We ran DFT (r2SCAN) on Ga2InYO6 (P-3m1) and found that its heat of formation is -2.46 eV atom⁻¹.